HSE06 at r2SCAN's lattice gives the Be_{Ga}-Zn_{Ga} complex in β-gallium oxide (C2/m) (net charge -1, Ga site (CN = 4) + Ga site (CN = 6), symmetry C1) an average distance between the defect Be atom and 2 neighboring O atoms of 1.623 Å.